K2AlO2F [P-3m1] by r²SCAN+rVV10 (remark: doubtful: it includes the strain energy of another functional's geometry) -> ΔEf -2.68 eV atom⁻¹
WTi3SSe7 [P3m1] by HSE06+D3(BJ) -> electronic density of states near the Fermi level (within about 0.4 eV) 0.184 states/eV per atom
Ba3GeS2O3 [R3m] by r²SCAN+D3(BJ) (remark: doubtful: it includes the strain energy of another functional's geometry) -> mixing energy relative to Ba3GeO5 and Ba3GeS5 in the P-43m structure 28.14 meV/atom
KZn4P2As [P4/mmm], on the lattice of RbZn4P2As by HSE06 -> theoretical direct band gap 1.026 eV